DFT results

We ran hybrid DFT (HSE06) on orthorhombic Si7C in Pmm2, #25 (uniaxially strained by +2.4% along [010]) (remark: doubtful: the run may have ended in a false, metastable or unconverged electronic or spin state) and found that its average volume per atom is 17 Å³/atom.
When trigonal V4Au2CN in P-3m1, #164 is calculated with hybrid DFT (HSE06), the formation energy is -0.6 eV/atom.